DFT results

Calculations on Au1 C1 La2 Mn1 (P4/mmm, #123) with r²SCAN yield a 5d orbital population per La atom (occupied states) of 2.2, an EF-referenced center of mass of the occupied La 5d partial DOS of -2.33 eV, a 4f orbital population per La atom (occupied states) of 0.2, an EF-referenced center of mass of the occupied La 4f partial DOS of -1.96 eV, a 3d orbital population per Mn atom (occupied states) of 5.5 and an EF-referenced center of mass of the occupied Mn 3d partial DOS of -2.94 eV.